The reaction [C5H7O2]* + MoO2Br2 → Br* + [C5H7O2]MoO2Br at a full inhibitor layer of acetylacetone (enol) (bound by Hacac + NH2* → C5H7O2* + NH3; 3.4 per nm²) on amorphous Si3N4, surface groups: 4.3 NH2/nm² + 4.3 NH/nm² (cell footprint 1.16 nm², gas pressure set to 10 Pa) was studied in transition-state theory on r2SCAN+rVV10 (remark: not checked against measurements; a higher saddle may lie on the way; its edge-sharing tetrahedra may be unusually reactive; one patch of a glass that a learned potential made; the slab has a lower form; with estimated vibrations), where its log10 of the net rate per site in s⁻¹, ignoring competing reactions (250 °C) equals -24.6, its log10 of the net rate per site in s⁻¹, ignoring competing reactions (400 °C) equals -19.2 and its log10 of the net rate per site in s⁻¹, ignoring competing reactions (550 °C) equals -15.7. The reaction O-[C3H9Si]* + Ru(EtCp)(dmpd) → O-Ru(EtCp)* + [C3H9Si]dmpd (Ru(EtCp)(dmpd) = (2,4-dimethylpentadienyl)(ethylcyclopentadienyl)ruthenium) at a full inhibitor layer of (dimethylamino)trimethylsilane (bound by SiMe3(NMe2) + H* → SiC3H9* + C2H7N; 2.8 per nm²) on amorphous SiO2 with 4.1 OH/nm² (cell footprint 1.45 nm², gas pressure set to 10 Pa) was studied in transition-state theory on ωB97M-V//r2SCAN+rVV10 (remark: not checked against measurements; from a constrained structure, not a true saddle; one patch of a glass that a learned potential made; the final products' energy is unknown; the slab has a lower form; with estimated vibrations), where its log10 of the net rate per site in s⁻¹, ignoring competing reactions (150 °C) equals -41.9, its log10 of the net rate per site in s⁻¹, ignoring competing reactions (250 °C) equals -34.2 and its log10 of the net rate per site in s⁻¹, ignoring competing reactions (350 °C) equals -28.9. The reaction Ti(NMe2)4 → TiC8H24N4(H)* (in which the surface's O-H bond parts, with what it took from the surface in brackets; Ti(NMe2)4 = tetrakis(dimethylamido)titanium) on amorphous Al2O3 with 7.2 OH/nm² (cell footprint 1.11 nm², gas pressure set to 10 Pa) was studied in transition-state theory on ωB97M-V//r2SCAN+rVV10 (remark: r2SCAN+rVV10 missed its lab check on sticking probabilities; no saddle was found; one patch of a glass that a learned potential made; the product can fall back, so it assumes a further step that takes 1 s; the slab has a lower form), where its log10 of the net rate per site in s⁻¹, ignoring competing reactions (150 °C) equals 4.2, its log10 of the net rate per site in s⁻¹, ignoring competing reactions (250 °C) equals 1.1, its log10 of the net rate per site in s⁻¹, ignoring competing reactions (350 °C) equals -2.0 and its log10 of the net rate per site in s⁻¹, ignoring competing reactions (450 °C) equals -4.3. Within transition-state theory on r2SCAN+rVV10, the reaction HfCpCl3 → Hf(C5H5)Cl2* + Cl* (HfCpCl3 = trichloro(cyclopentadienyl)hafnium) at a full inhibitor layer of bis(dimethylamino)dimethylsilane (bound by SiMe2(NMe2)2 → SiC4H12N* + C2H6N*; 1.3 per nm²) on bare W(110) (1.48 nm² cell, gas at 10 Pa) (remark: not checked against measurements; the product can fall back, so it assumes a further step that takes 1 s; with estimated vibrations) is found to have a log10 of the net rate per site in s⁻¹, ignoring competing reactions (150 °C) of -21.3, a log10 of the net rate per site in s⁻¹, ignoring competing reactions (250 °C) of -20.1 and a log10 of the net rate per site in s⁻¹, ignoring competing reactions (350 °C) of -19.2. The reaction Hf(NMe2)4 → HfC8H24N4(H)* (in which the surface's O-H bond parts, with what it took from the surface in brackets; Hf(NMe2)4 = tetrakis(dimethylamido)hafnium) at a full inhibitor layer of 3-hexyne (bound by hexyne + H* → C6H11*; 2.5 per nm²), less one molecule per cell, on amorphous HfO2 with 6.7 OH per nm² (1.19 nm² cell, gas at 10 Pa) was studied in transition-state theory on optB88-vdW//r2SCAN+rVV10 (remark: not checked against measurements; an unconfirmed saddle; one patch of a glass that a learned potential made; the product can fall back, so it assumes a further step that takes 1 s; with estimated vibrations), where its log10 of the net rate per site in s⁻¹, ignoring competing reactions (150 °C) equals -1.3, its log10 of the net rate per site in s⁻¹, ignoring competing reactions (250 °C) equals -4.9 and its log10 of the net rate per site in s⁻¹, ignoring competing reactions (350 °C) equals -7.5. The reaction Ru(C6H6)(chd) → C12H13Ru* + H* (by C-H scission; Ru(C6H6)(chd) = (benzene)(1,3-cyclohexadiene)ruthenium) at a full inhibitor layer of acetic acid (bound by AcOH → C2H3O2* + ½ H2; 7.6 per nm²) on Ru (0001), bare (cell footprint 1.57 nm², gas pressure set to 10 Pa) was studied in transition-state theory on rev-vdW-DF2//r2SCAN+rVV10 (remark: not checked against measurements; from a constrained structure, not a true saddle; the final products' energy is unknown; the inhibitors move aside, over an unknown barrier; with estimated vibrations), where its log10 of the net rate per site in s⁻¹, ignoring competing reactions (150 °C) equals -78.8, its log10 of the net rate per site in s⁻¹, ignoring competing reactions (250 °C) equals -64.0 and its log10 of the net rate per site in s⁻¹, ignoring competing reactions (350 °C) equals -53.8.